First-principles data

At the harmonic transition-state theory on optB88-vdW//rev-vdW-DF2 level, Al(CH<sub>3</sub>)<sub>2</sub>Cl* → Al(CH<sub>3</sub>)Cl* + CH<sub>3</sub>* on CH<sub>3</sub>-precovered (6.6 nm⁻²) Al/Co-terminated CoAl(110) (periodic surface cell of 0.91 square nanometres) (remark: the same calculation in rev-vdW-DF2 missed its lab check on clean surfaces' barriers; the barrier may be too high, as the path starts above the reactants' lowest state; the saddle has no imaginary mode on a rigid slab; may be too fast, as any rise to the separated fragments isn't counted) shows a log10 of the unblocked reaction probability per gas-surface encounter at 300 °C (no blocking by the layer) of -11.3.
At the harmonic transition-state theory on r2SCAN+rVV10//rev-vdW-DF2 level, the reaction Ir(Me-amd)(CO)2* → Ir(Me-amd)(CO)* + CO* on Ir(111) precovered with 11.2 Al per nm² (1.61 nm² cell, Me-amd: N,N'-dimethylacetamidinate) (remark: the same calculation in rev-vdW-DF2 missed its lab check on clean surfaces' barriers; the barrier may be far too high, as the path may not begin at the reactant's lowest pose; the surface itself rearranges; the search may have missed a lower arrangement of the layer; may be too fast, as any rise to the separated fragments isn't counted) shows a log10 of the fraction of gas-phase collisions with the surface that lead to reaction at 300 °C of 0.0.
According to harmonic transition-state theory on RPBE//rev-vdW-DF2, MoOCl<sub>3</sub>* → MoOCl<sub>2</sub>* + Cl* on Mo(110) already carrying 10.7 × 10¹⁴ H adatoms/cm² (periodic surface cell of 1.12 square nanometres) (remark: the barrier may be too low, as DFT didn't follow the whole path; may be too fast, as any rise to the separated fragments isn't counted) has a log10 of the unblocked reaction probability per gas-surface encounter at 300 °C (no blocking by the layer) of 0.0.
According to harmonic transition-state theory on r2SCAN+rVV10//rev-vdW-DF2, the reaction RhCl(CO)2* → Rh(CO)2* + Cl* on Si-terminated MnP-type RhSi(011) (axes b < a < c) precovered with 7.6 I per nm² (1.58 nm² cell) (remark: the same calculation in rev-vdW-DF2 missed its lab check on clean surfaces' barriers; any barrier to entering the layer is left out; the saddle is mainly another motion than the bond's breaking; may be too fast, as any rise to the separated fragments isn't counted) has a log10 of the unblocked reaction probability per gas-surface encounter at 300 °C (no blocking by the layer) of -4.5.
According to harmonic transition-state theory on r2SCAN+rVV10//rev-vdW-DF2, the reaction Rh(EtCp)(cod)* → Rh(cod)* + (EtCp)* on Rh(111) precovered with 5.7 NH per nm² (1.57 nm² cell, cod: 1,5-cyclooctadiene) (remark: the same calculation in rev-vdW-DF2 missed its lab check on clean surfaces' barriers; any barrier to entering the layer is left out; the saddle is mainly another motion than the bond's breaking; the slab's lower magnetic state isn't used; may be too fast, as any rise to the separated fragments isn't counted) has a log10 of the unblocked reaction probability per gas-surface encounter at 300 °C (no blocking by the layer) of -2.9.
At the harmonic transition-state theory on rev-vdW-DF2 level, adsorbed HCl splitting into Cl* and H* on the Al/Rh-terminated RhAl (110) facet precovered with 8.9 O per nm² (periodic surface cell of 1.01 square nanometres) (remark: this method missed its lab check on clean surfaces' barriers; the saddle has no imaginary mode on a rigid slab; the surface itself rearranges; may include a further rebuilding of the surface; any barrier to entering the layer is left out) shows a log10 of the unblocked reaction probability per gas-surface encounter at 300 °C (no blocking by the layer) of -0.2.
At the harmonic transition-state theory on optB88-vdW//rev-vdW-DF2 level, the reaction Al(CH3CH(CH2)CH3)3* → Al(CH3CH(CH2)CH3)2* + CH3CH(CH2)CH3* on Al-terminated θ-CuAl2(001) precovered with 5.5 I per nm² (periodic surface cell of 1.83 square nanometres) (remark: the same calculation in rev-vdW-DF2 missed its lab check on clean surfaces' barriers; the surface itself rearranges; the layer rearranges into a higher form than its reference, and a lower one may exist; the search may have missed a lower arrangement of the layer; only an estimate, as no saddle converged; may be too fast, as any rise to the separated fragments isn't counted) shows a log10 of the unblocked reaction probability per gas-surface encounter at 300 °C (no blocking by the layer) of -5.9.
According to harmonic transition-state theory on optB88-vdW//rev-vdW-DF2, the reaction RuCp2* → Ru(cyclo[CCHCHCHCH])(Cp)* + H* on Ru(10-15) precovered with 8.9 O per nm² (1.69 nm² cell) (remark: the same calculation in rev-vdW-DF2 missed its lab check on clean surfaces' barriers; the layer has a lower arrangement that the search missed; the layer rearranges into a higher form than its reference, and a lower one may exist; the search may have missed a lower arrangement of the layer; may be too fast, as any rise to the separated fragments isn't counted) has a log10 of the unblocked reaction probability per gas-surface encounter at 300 °C (no blocking by the layer) of 0.0.
According to harmonic transition-state theory on optB88-vdW//rev-vdW-DF2, the elementary step Ta(CH<sub>3</sub>)<sub>3</sub>Cl<sub>2</sub>* → Ta(CH<sub>3</sub>)<sub>3</sub>Cl* + Cl* on TaSi<sub>2</sub>(10-12) (Si termination) with CH<sub>3</sub> pre-adsorbed at 6.5 per nm² (periodic surface cell of 1.53 square nanometres) (remark: the same calculation in rev-vdW-DF2 missed its lab check on clean surfaces' barriers; the saddle has no imaginary mode on a rigid slab; the surface itself rearranges; the layer rearranges into a higher form than its reference, and a lower one may exist; may be too fast, as any rise to the separated fragments isn't counted) has a log10 of the unblocked reaction probability per gas-surface encounter at 300 °C (no blocking by the layer) of -21.5.
According to harmonic transition-state theory on RPBE//rev-vdW-DF2, SiH<sub>2</sub>I<sub>2</sub>* → SiHI<sub>2</sub>* + H* on Cl-precovered, Si-terminated NiSi<sub>2</sub>(111) (8.7 Cl/nm²) (periodic surface cell of 1.15 square nanometres) (remark: the surface itself rearranges; the layer rearranges into a higher form than its reference, and a lower one may exist) has a log10 of the unblocked reaction probability per gas-surface encounter at 300 °C (no blocking by the layer) of -34.3.
According to harmonic transition-state theory on RPBE//rev-vdW-DF2, the reaction Ni(iPr-amd)2* → Ni(iPr-amd)* + iPr-amd* on Al/Ni-terminated NiAl(110) precovered with 3.0 C2H5 per nm² (1.64 nm² cell, iPr-amd: N,N'-diisopropylacetamidinate) (remark: the surface itself rearranges; any barrier to entering the layer is left out; DFT didn't follow the whole path; may be too fast, as any rise to the separated fragments isn't counted) has a log10 of the unblocked reaction probability per gas-surface encounter at 300 °C (no blocking by the layer) of -38.2.
At the harmonic transition-state theory on r2SCAN+rVV10//rev-vdW-DF2 level, the splitting of surface-bound Al(CH<sub>3</sub>)<sub>2</sub>Cl into surface-bound Al(CH<sub>3</sub>)<sub>2</sub> and Cl on the Al/Sc-terminated (111) face of Al<sub>3</sub>Sc already carrying 4.3 N(CH<sub>3</sub>)<sub>2</sub> adsorbates per square nanometer (periodic surface cell of 1.16 square nanometres) (remark: the same calculation in rev-vdW-DF2 missed its lab check on clean surfaces' barriers; the barrier may be far too high, as the path may not begin at the reactant's lowest pose; the surface itself rearranges; the layer rearranges into a higher form than its reference, and a lower one may exist; a lower path, on which other bonds change too, may exist; any barrier to entering the layer is left out; may be too fast, as any rise to the separated fragments isn't counted) shows a log10 of the unblocked reaction probability per gas-surface encounter at 300 °C (no blocking by the layer) of -7.5.
At the harmonic transition-state theory on rev-vdW-DF2 level, the reaction Co(acac)2* → Co(acac)* + acac* on Co/Si-terminated CoSi(100) precovered with 14.1 Si per nm² (1.56 nm² cell, acac: acetylacetonate) (remark: this method missed its lab check on clean surfaces' barriers; the surface itself rearranges; DFT didn't follow the whole path; may be too fast, as any rise to the separated fragments isn't counted) shows a log10 of the fraction of gas-phase collisions with the surface that lead to reaction at 300 °C of 0.0.
At the harmonic transition-state theory on r2SCAN+rVV10//rev-vdW-DF2 level, the splitting of surface-bound SiHCl<sub>3</sub> into adsorbed SiHCl<sub>2</sub> and one chlorine adatom on the silicon-terminated (112) face of tetragonal MoSi<sub>2</sub> precovered with 5.6 iodine atoms per square nanometer (periodic surface cell of 1.24 square nanometres) (remark: the same calculation in rev-vdW-DF2 missed its lab check on clean surfaces' barriers; the barrier may be too high, as the path starts above the reactants' lowest state; the surface itself rearranges; the layer rearranges into a higher form than its reference, and a lower one may exist; the search may have missed a lower arrangement of the layer) shows a log10 of the unblocked reaction probability per gas-surface encounter at 300 °C (no blocking by the layer) of -18.0.
According to harmonic transition-state theory on optB88-vdW//rev-vdW-DF2, the reaction SiHCl3* → SiHCl2* + Cl* on Ni/Si-terminated NiSi(111) precovered with 8.6 CO per nm² (1.16 nm² cell) (remark: the same calculation in rev-vdW-DF2 missed its lab check on clean surfaces' barriers; the barrier may be too high, as the path starts above the reactants' lowest state; the surface itself rearranges; the layer rearranges into a higher form than its reference, and a lower one may exist; further bonds break past the saddle) has a log10 of the unblocked reaction probability per gas-surface encounter at 300 °C (no blocking by the layer) of -20.2.
At the harmonic transition-state theory on rev-vdW-DF2 level, the elementary step Si<sub>2</sub>H<sub>6</sub>* → SiH<sub>3</sub>SiH<sub>2</sub>* + H* on Mo<sub>3</sub>Si(110) (Si termination) with CO pre-adsorbed at 3.0 per nm² (periodic surface cell of 1.35 square nanometres) (remark: this method missed its lab check on clean surfaces' barriers; the saddle has no imaginary mode on a rigid slab) shows a log10 of the unblocked reaction probability per gas-surface encounter at 300 °C (no blocking by the layer) of 0.0.
At the harmonic transition-state theory on RPBE//rev-vdW-DF2 level, the reaction Ru(chd)(CO)3* → Ru(CO)3* + chd* on Al-terminated RuAl(100) precovered with 22.3 Ru per nm² (1.61 nm² cell, chd: 1,3-cyclohexadiene) (remark: the barrier may be too high, as the path starts above the reactants' lowest state; the program warned about an electronic state; the search may have missed a lower arrangement of the layer; may be too fast, as any rise to the separated fragments isn't counted) shows a log10 of the fraction of gas-phase collisions with the surface that lead to reaction at 300 °C of 0.0.
At the harmonic transition-state theory on RPBE//rev-vdW-DF2 level, the elementary step SiH<sub>4</sub>* → SiH<sub>3</sub>* + H* on NbSi<sub>2</sub>(10-12) (Si termination) with N(CH<sub>3</sub>)<sub>2</sub> pre-adsorbed at 3.9 per nm² (periodic surface cell of 1.53 square nanometres) (remark: the layer rearranges into a higher form than its reference, and a lower one may exist; any barrier to entering the layer is left out) shows a log10 of the unblocked reaction probability per gas-surface encounter at 300 °C (no blocking by the layer) of -8.7.